First-principles data

Mg2AlO4 (space group I4/mmm) | r²SCAN | theoretical density: 3.374 g/cc | ⟨dNN⟩: 1.856 Å | a-axis length: 3.630 Å | unit-cell parameter c: 10.43 Å | mean distance between the magnesium site and the 9 closest atoms: 2.398 Å
tetragonal CoV₂Si₂ (space group P4/mbm) | r²SCAN | theoretical density: 5.748 g/cc | ⟨dNN⟩: 2.313 Å | a-axis length: 5.766 Å | unit-cell parameter c: 3.772 Å | mean distance between the cobalt site and the 4 closest atoms: 2.215 Å